Simulation summary

monoclinic gallium sesquioxide, vanadium substituting for Ga, on the Ga site with 6 O neighbours at a mean 2.00 Å, net spin 1 μB at charge +1 and 2 μB at charge 0 / r2SCAN + one-dimensional multiphonon theory with HSE06 coupling (remark: from an extrapolated curve; other routes probably dominate; depends on where the coupling is taken; such values missed their lab check badly, and real capture can be far faster) / electron capture cross section by direct multiphonon emission at room temperature for the defect in charge state +1: 3.7e-21 cm²
polar orthorhombic hafnium(IV) oxide (space group Pca2$_1$, No. 29), W$_{\mathrm{Hf}}$ center, net spin 0 μB at charge -4 and 1 μB at charge -5 / HSE06 + one-dimensional multiphonon theory (remark: one charge is never the lowest (negative U); an unsure charge correction; the repulsion is overstated; such values missed their lab check badly, and real capture can be far faster) / electron capture cross section by direct multiphonon emission at room temperature for the defect in charge state -4: 1.3e-23 cm² / electron capture cross section by direct multiphonon emission at 450 K for the defect in charge state -4: 3.2e-22 cm² / electron capture coefficient C$_n$ at room temperature by direct multiphonon capture, initial charge state -4: 1.1e-16 cm³/s / thermal activation energy of σ$_n$ near 300 K, electron capture at q = -4: 0.22 eV